Calculated properties

Q: What does GGA-PBEsol give for a neutral Al-on-Co antisite defect (AlCo) (site 3 of 3) in Al6 Co5 Fe1 in Cmmm (36-atom cell, from the pure elements)?
A: The formation enthalpy is 1.75 eV.